DFT results

HfZrGe2O8 (I-4, no. 82) by DFT (r2SCAN) -> atomic volume 10 Å³ per atom
zinc-blende aluminum phosphide, (111) biaxial strain, ε = -3% by optPBE-vdW -> E(ε) − E(0) 23.23 meV per atom, mean biaxial stress (tension positive) -6.099 GPa
Sr2RuAlO6 (Fm-3m), +0.5% biaxial strain in the (001) plane by DFT (LDA) (remark: not the ground state) -> density of states N(E) averaged over approximately E_F ± 0.2 eV 0.500 states/eV per atom, spin polarization near the Fermi level -2.44 %, highest spin magnetic moment among all atomic sites 1.016 μB
MnVF6 (R-3, no. 148) by BLYP -> net magnetic moment μ 0.8 μB per atom
CdSiTeO6 (P312, no. 149) by DFT (r2SCAN) (remark: without LO-TO splitting) -> ω_max(Γ) 750 cm-1
AgCuAl2 (P63mc) by MACE-MPA-0 (machine-learned potential) -> G_H 16.10 GPa, VRH-averaged elastic modulus E 45.61 GPa, second-order elastic constant C11 120.6 GPa, second-order elastic constant C12 104.5 GPa, second-order elastic constant C13 54.32 GPa, second-order elastic constant C33 153.4 GPa
RbK3SeSO6 (P3m1) by r²SCAN+D3(BJ) (remark: doubtful) -> hole effective mass (harmonic mean over directions) 6.411 m_e
calcium metavanadate (CaV2O6) (C2/m, no. 12), +1% axial strain in the [001] direction by DFT-PBEsol -> lowest optical-branch frequency at the BZ center (negative for an imaginary mode) 81.94 cm-1, mean electronic dielectric constant ε_∞ 3.828, directionally averaged long-wavelength refractive index 1.957
V2Co3Ni (Cmmm, no. 65), pressurized to 10 GPa by hybrid DFT (HSE06) -> density of states N(E) averaged over approximately E_F ± 0.2 eV 0.657 states/eV per atom
Ba2N2Te (C2/m, no. 12) by WC (remark: without LO-TO splitting) -> ω_max(Γ) 1506 cm-1
SrMgTi2N4 (P4mm, no. 99) by DFT (r2SCAN) -> atomic volume 14 Å³ per atom
α-GeTe (R3m), +0.75% shear strain between [0001] and [1-100] by hybrid DFT (HSE06) -> average nearest-neighbor distance ⟨d_NN⟩ 2.808 Å, distance from germanium to the closest atom in its first coordination shell 2.808 Å, first-shell Ge bond distance (max.) 3.289 Å
YZrPt (P4/nmm, no. 129) by WC -> density of states N(E) averaged over approximately E_F ± 0.2 eV 0.961 states/eV per atom
AgGeSeS2 (C2/m, no. 12) by rVV10 -> density of states N(E) averaged over approximately E_F ± 0.2 eV 0.572 states/eV per atom, G_H 11.88 GPa, VRH-averaged elastic modulus E 31.50 GPa, Poisson's ratio (Voigt–Reuss–Hill average) 0.326
dititanium carbide (Ti2C) (R-3m, no. 166) by MS0 -> ΔH_f -0.7 eV atom⁻¹
Pt2Cu3Ag3 (Fmmm, no. 69) by EAM (force field) -> bulk modulus B 137 GPa
SrCa3Pt (Pm-3m, no. 221) by DFT-PBEsol -> electrical resistivity at 300 K 15 micro-ohm cm
HgZnS2 (Cm, no. 8) by DFT-PBEsol -> bulk modulus B 69 GPa
La4Sc4SeS (C2/m, no. 12), same cell size and shape as La4Al4SeS by DFT (r2SCAN) -> density of states N(E) averaged over approximately E_F ± 0.2 eV 1.182 states/eV per atom
RbIrSe2 (R-3m, no. 166) by PBEsol on HSE06 bands with spin–orbit coupling -> isotropically averaged electron mobility μ_e at room temperature 208.1 cm2/V·s, ab-plane electron mobility μ_e at room temperature 259.8 cm2/V·s, electron mobility along the c axis at room temperature 104.8 cm2/V·s, Tr(μ_h)/3 at room temperature 22.75 cm2/V·s, basal-plane hole mobility at room temperature 29.59 cm2/V·s, μ_h along c at room temperature 9.062 cm2/V·s
Ga2AlN2As (Cm, no. 8), same cell size and shape as Ga2AlN2P by PET-OMAD-S (machine-learned potential) -> lowest optical-branch frequency at the BZ center (negative for an imaginary mode) 111.7 cm-1
FeCuB2 (Imm2, no. 44) by hybrid DFT (HSE06) (remark: doubtful: a missing or small moment may come from starting with too little spin, or none) -> density of states N(E) averaged over approximately E_F ± 0.2 eV 0.309 states/eV per atom, average Fermi velocity 5.094 10⁵ m/s
Hg2PtCu3 (P-3m1, no. 164) by DFT (LDA) (remark: doubtful: it includes the strain energy of another functional's geometry) -> ΔH_f 0.0 eV atom⁻¹
YIr (P63/mmc, no. 194) by hybrid DFT (HSE06) (remark: doubtful: it relaxed to a cell whose proportions differ from the given one's by over 8%) -> bulk modulus B 115 GPa
CuInTe2 (R3m) by MACE-MPA-0 (machine-learned potential) -> ΔH_f -0.3 eV atom⁻¹; vs lab value: CuInTe2 (I-42d): formation enthalpy = -107.1 kJ/mol
HfRhNiCu (Pmmm, no. 47) by DFT (r2SCAN) -> first-shell Cu bond distance (max.) 2.771 Å
HfSn2 (Cmcm) by DFT (r2SCAN) -> a-axis length 4.130 Å, b lattice parameter 15.71 Å, c-axis lattice parameter 4.201 Å, density 10.14 g/cm3, average nearest-neighbor distance ⟨d_NN⟩ 2.970 Å, distance from tin to the closest atom in its first coordination shell 2.946 Å
NbMo3 (Immm, no. 71) by PET-MAD-S 1.6 (machine-learned potential) -> G_H 82.65 GPa, VRH-averaged elastic modulus E 213.4 GPa, Poisson's ratio (Voigt–Reuss–Hill average) 0.291, longitudinal wave velocity of the polycrystalline aggregate 5.370 km/s, aggregate shear-wave velocity V_S 2.916 km/s, elastic Debye temperature θ_D 382.3 K
BaCuAgVS4 (C2) by DFT (r2SCAN) -> calculated bandgap 0.0 eV
Cd6SeTe5 (R3) by MACE-MPA-0+D3(BJ) (machine-learned potential) -> second-order elastic constant C44 9.03 GPa, Poisson's ratio (Voigt–Reuss–Hill average) 0.370, longitudinal wave velocity of the polycrystalline aggregate 3.079 km/s, aggregate shear-wave velocity V_S 1.396 km/s, elastic Debye temperature θ_D 144.8 K
HfZrInN (P-3m1) by rev-vdW-DF2 -> atomic volume 17 Å³ per atom
ZnGeSe3 (R-3) by DFT (LDA) (remark: doubtful: it relaxed to a cell whose proportions differ from the given one's by over 8%) -> second-order elastic constant C33 35.27 GPa, second-order elastic constant C44 4.50 GPa, Poisson's ratio (Voigt–Reuss–Hill average) 0.340